Computed values

Hf2Pt3Ni3 (space group P63/mmc), neutral Pt-on-Hf antisite (site 2 of 2), 48-atom cell / DFT-r2SCAN / near-Fermi-level density of states (DOS, window half-width ≈ 0.4 eV) 0.699 states/eV per atom
Ti8C4O3 (space group C2/m), S-on-C substitution (site 3 of 3), on 1 of 8 sublattice sites / HSEsol / near-Fermi-level density of states (DOS, window half-width ≈ 0.4 eV) 0.346 states/eV per atom
Sn3Ge3Si (space group Imm2), neutral interstitial Si, simulation box of 28 atoms / N12 / near-Fermi-level density of states (DOS, window half-width ≈ 0.4 eV) 0.197 states/eV per atom
Ta4GaTe4Se4 (space group F-43m) / DFT-HSE06 / near-Fermi-level density of states (DOS, window half-width ≈ 0.4 eV) 0.551 states/eV per atom
Pt5S5Se3Te2 (space group P3m1), neutral Se-on-Te antisite (site 2 of 2), 45-atom cell / r2SCAN+D3(BJ) / near-Fermi-level density of states (DOS, window half-width ≈ 0.4 eV) 0.243 states/eV per atom
Pd8Bi3P (space group Cm) / AM05 / near-Fermi-level density of states (DOS, window half-width ≈ 0.4 eV) 0.394 states/eV per atom
Ta3CrSe8 (space group P-6m2) / r2SCAN+rVV10 (remark: not the ground state) / near-Fermi-level density of states (DOS, window half-width ≈ 0.4 eV) 0.422 states/eV per atom / spin polarization near the Fermi level 16.45 % / maximum atom-resolved spin moment 2.831 μB
Ba2ScTiO6 (space group Fm-3m) / OFR2 / near-Fermi-level density of states (DOS, window half-width ≈ 0.4 eV) 0.669 states/eV per atom / maximum atom-resolved spin moment 0.000 μB
AgCu2Al5 (space group Cm) / rVV10 / near-Fermi-level density of states (DOS, window half-width ≈ 0.4 eV) 0.287 states/eV per atom
ZrFe2Al (space group Immm) / DFT-PBEsol / near-Fermi-level density of states (DOS, window half-width ≈ 0.4 eV) 1.020 states/eV per atom / spin polarization near the Fermi level -45.14 % / Voigt–Reuss–Hill shear modulus 96.59 GPa / Hill-averaged Young's modulus 245.4 GPa / maximum atom-resolved spin moment 0.488 μB / Hill-averaged Poisson ratio 0.271
AgCu2I4 (space group I-4), neutral antisite Cu on the Ag sublattice, simulation box of 35 atoms / DFT-HSE06 / near-Fermi-level density of states (DOS, window half-width ≈ 0.4 eV) 0.612 states/eV per atom
NbRu2Al (space group Fm-3m), Mg substituting for Al, 1 in 8 / r2SCAN+rVV10 / near-Fermi-level density of states (DOS, window half-width ≈ 0.4 eV) 0.244 states/eV per atom
La2BiO2 (space group I4/mmm), Pd substituting for Bi, 1 in 5 / r2SCAN-L / near-Fermi-level density of states (DOS, window half-width ≈ 0.4 eV) 0.196 states/eV per atom
Co5Pt2Pd (space group Pmm2), Ga-on-Pt substitution (next to 6 Co, 4 Pd and 2 Pt), on 1 of 8 sublattice sites / DFT-r2SCAN / near-Fermi-level density of states (DOS, window half-width ≈ 0.4 eV) 0.806 states/eV per atom / spin polarization near the Fermi level -65.81 % / total spin moment per cell 42.14 μB / maximum atom-resolved spin moment 2.108 μB
CrPt6Sb (space group P4/mmm), neutral Pt vacancy (next to 8 Pt and 4 Sb), 32-atom cell / DFT-PBEsol / near-Fermi-level density of states (DOS, window half-width ≈ 0.4 eV) 0.940 states/eV per atom / spin polarization near the Fermi level 46.46 % / total spin moment per cell 13.57 μB / maximum atom-resolved spin moment 2.946 μB
InAl5N3P3 (space group P3m1), Sb substituting for P (next to 3 Al and 1 In), 1 in 12 / optB88-vdW / near-Fermi-level density of states (DOS, window half-width ≈ 0.4 eV) 0.102 states/eV per atom
Ti3IrCo2 (space group P4/mmm), Mn substituting for Co, 1 in 8 / DFT-r2SCAN / near-Fermi-level density of states (DOS, window half-width ≈ 0.4 eV) 0.630 states/eV per atom / spin polarization near the Fermi level 51.78 % / maximum atom-resolved spin moment 1.532 μB
theta-tantalum(III) nitride / vdW-DF / near-Fermi-level density of states (DOS, window half-width ≈ 0.4 eV) 0.055 states/eV per atom
MoFe4 (space group I4/m), neutral Mo vacancy, simulation box of 25 atoms / DFT-PBEsol (remark: doubtful) / near-Fermi-level density of states (DOS, window half-width ≈ 0.4 eV) 0.884 states/eV per atom / spin polarization near the Fermi level 1.01 % / total spin moment per cell 41.57 μB / maximum atom-resolved spin moment 2.354 μB
CeMnSi (space group P4/nmm), Ge substituting for Si, 1 in 8 / DFT-HSE06 / near-Fermi-level density of states (DOS, window half-width ≈ 0.4 eV) 0.749 states/eV per atom
AuAl7 (space group Fm-3m) / DFT-PBEsol (remark: doubtful) / near-Fermi-level density of states (DOS, window half-width ≈ 0.4 eV) 0.376 states/eV per atom
hexagonal Sb2Te (space group P-3m1), P substituting for Sb (site 2 of 3), 1 in 24 / rVV10 / near-Fermi-level density of states (DOS, window half-width ≈ 0.4 eV) 0.175 states/eV per atom
Cd3In (space group P4/mmm), Zn-on-In substitution, biaxial ε∥ = +0.8% on (001), 25% Zn / DFT-PBEsol (remark: doubtful) / near-Fermi-level density of states (DOS, window half-width ≈ 0.4 eV) 0.321 states/eV per atom
Nb4N5 (space group I4/m), In-on-Nb substitution, on 1 of 16 sublattice sites / DFT-r2SCAN / near-Fermi-level density of states (DOS, window half-width ≈ 0.4 eV) 0.193 states/eV per atom